LaPdPt2 (space group R-3m) was studied in r2SCAN meta-GGA, where its first-neighbor distance r(Pt–Pt) equals 2.70 Å, its shortest Pd–Pt bond length equals 2.75 Å, its shortest La–Pt bond length equals 3.09 Å and its shortest La–Pd bond length equals 3.14 Å.
Ag3In8Ga (space group Pm-3m) was studied in r2SCAN meta-GGA, where its shortest Ag–In bond length equals 2.87 Å and its shortest In–Ga bond length equals 2.89 Å.
ScZrAu2 (space group P4/mmm, no. 123) was studied in r2SCAN meta-GGA, where its shortest Sc–Au bond length equals 2.95 Å and its shortest Zr–Au bond length equals 2.95 Å.
Li3Mn2Cl7 (space group Cmc21, no. 36) was studied in r2SCAN+U, where its shortest Li–Cl bond length equals 2.42 Å and its shortest Mn–Cl bond length equals 2.50 Å.
BaCaMo2O8 (space group I-4m2, no. 119) was studied in r2SCAN meta-GGA, where its shortest Mo–O bond length equals 1.76 Å, its shortest Ca–O bond length equals 2.53 Å and its shortest Ba–O bond length equals 2.58 Å.
NiIr2Se5 (space group Cmcm) was studied in r2SCAN+rVV10, where its shortest Ni–Se bond length equals 2.23 Å and its shortest Ir–Se bond length equals 2.50 Å.
Within r2SCAN+rVV10, PdVTe4 (space group Cm) is found to have a shortest V–Te bond length of 2.57 Å and a shortest Pd–Te bond length of 2.71 Å.
Within r2SCAN meta-GGA, Sc3MgRh2 (space group P4/mmm, no. 123) is found to have a shortest Sc–Rh bond length of 2.75 Å and a shortest Sc–Mg bond length of 3.19 Å.
Sc4Pt7Si2 (space group Pbam, no. 55) was studied in r2SCAN meta-GGA, where its shortest Pt–Si bond length equals 2.38 Å, its shortest Sc–Pt bond length equals 2.77 Å and its shortest Sc–Si bond length equals 2.83 Å.
Within r2SCAN+rVV10, Rb3U2TiS6 (space group C2/m, no. 12) is found to have a shortest Ti–S bond length of 2.63 Å, a shortest U–S bond length of 2.77 Å and a shortest Rb–S bond length of 3.25 Å.
Rb2NaNbS4 (space group P-1, no. 2) was studied in r2SCAN+rVV10, where its shortest Nb–S bond length equals 2.26 Å, its shortest Na–S bond length equals 2.73 Å and its shortest Rb–S bond length equals 3.25 Å.
Within r2SCAN meta-GGA, ScCoZn3 (space group P-1, no. 2) is found to have a shortest Co–Zn bond length of 2.40 Å and a shortest Sc–Co bond length of 2.53 Å.
Within r2SCAN+rVV10, RbAgLaCl5 (space group C2/c, no. 15) is found to have a shortest Ag–Cl bond length of 2.58 Å, a shortest La–Cl bond length of 2.76 Å and a shortest Rb–Cl bond length of 3.20 Å.
La2IrCu (space group Amm2, no. 38) was studied in r2SCAN meta-GGA, where its shortest Ir–Cu bond length equals 2.75 Å, its shortest La–Cu bond length equals 3.01 Å and its shortest La–Ir bond length equals 3.06 Å.
RbLi2PuBr6 (space group R3) was studied in r2SCAN+rVV10, where its shortest Li–Br bond length equals 2.68 Å, its shortest Pu–Br bond length equals 2.88 Å and its shortest Rb–Br bond length equals 3.26 Å.
Within r2SCAN+U, CoTe2O5 (space group Pbcn) is found to have a shortest Te–O bond length of 1.86 Å and a shortest Co–O bond length of 2.11 Å.
Within r2SCAN+rVV10, LaThN2I (space group P21/m, no. 11) is found to have a shortest Th–N bond length of 2.24 Å, a shortest La–N bond length of 2.39 Å and a shortest La–I bond length of 3.53 Å.
Within r2SCAN meta-GGA, iron thioaluminate (space group I-42m, no. 121) is found to have a shortest Al–S bond length of 2.27 Å and a shortest Fe–S bond length of 2.33 Å.
Within r2SCAN meta-GGA, CaCu6Ga4 (space group P-6m2) is found to have a shortest Cu–Ga bond length of 2.42 Å and a shortest Ca–Ga bond length of 3.08 Å.
Ba2AmIrO6 (space group Fm-3m, no. 225) was studied in r2SCAN meta-GGA, where its shortest Ir–O bond length equals 1.99 Å, its shortest Am–O bond length equals 2.22 Å and its shortest Ba–O bond length equals 2.98 Å.
Within r2SCAN+U, Li2UPuBr8 (space group P2/m) is found to have a shortest Li–Br bond length of 2.79 Å, a shortest Pu–Br bond length of 2.84 Å and a shortest U–Br bond length of 2.88 Å.
Within r2SCAN meta-GGA, YAc(CN2)3 (space group R3, no. 146) is found to have a shortest C–N bond length of 1.22 Å, a shortest Y–N bond length of 2.33 Å and a shortest Ac–N bond length of 2.61 Å.
Within r2SCAN+rVV10, Tl3NpSn2Se6 (space group C2/m, no. 12) is found to have a shortest Np–Se bond length of 2.82 Å, a shortest Sn–Se bond length of 2.92 Å and a shortest Tl–Se bond length of 3.24 Å.
Within r2SCAN meta-GGA, Pt5Ag (space group P4/mmm, no. 123) is found to have a first-neighbor distance r(Ag–Ag) of 2.78 Å and a first-neighbor distance r(Pt–Pt) of 2.78 Å.
Within r2SCAN+rVV10, PdS6I2 (space group P-1, no. 2) is found to have a first-neighbor distance r(S–S) of 2.05 Å, a shortest Pd–S bond length of 2.30 Å and a shortest Pd–I bond length of 2.64 Å.
Within r2SCAN meta-GGA, CaAu3Ga4 (space group P4/mmm, no. 123) is found to have a shortest Au–Ga bond length of 2.60 Å and a shortest Ca–Au bond length of 3.29 Å.
Within r2SCAN meta-GGA, MnPd2Ag (space group P4/mmm, no. 123) is found to have a shortest Mn–Pd bond length of 2.66 Å and a shortest Pd–Ag bond length of 2.84 Å.
Within r2SCAN meta-GGA, GeSi (space group C2/m, no. 12) is found to have a first-neighbor distance r(Si–Si) of 2.33 Å and a shortest Ge–Si bond length of 2.37 Å.
La2PtTe (space group R3m, no. 160) was studied in r2SCAN+rVV10, where its shortest La–Pt bond length equals 2.97 Å and its shortest La–Te bond length equals 3.34 Å.
CrNi6Sn (space group P4/mmm, no. 123) was studied in r2SCAN meta-GGA, where its shortest Cr–Ni bond length equals 2.48 Å, its first-neighbor distance r(Ni–Ni) equals 2.48 Å and its shortest Ni–Sn bond length equals 2.56 Å.
Within r2SCAN meta-GGA, Sr5Cu4 (space group P63/mcm, no. 193) is found to have a shortest Sr–Cu bond length of 3.03 Å.
Within r2SCAN+rVV10, RbTl2I3 (space group I4/mmm, no. 139) is found to have a shortest Tl–I bond length of 3.45 Å and a shortest Rb–I bond length of 3.53 Å.